DFT results

Q: What does LAK on r2SCAN geometries give for an O atom (bonded to 3 In and 1 Ga at 1.98 to 2.25 Å) in a-InGaZnO4 (cooling rate 270 K/ps) (defect-free quenched configuration #5) (remark: such values missed their lab check; a learned potential made the glass; the sign means little, as η is near 1)?
A: The oxygen-17 quadrupolar coupling C_Q is -1.09 MHz.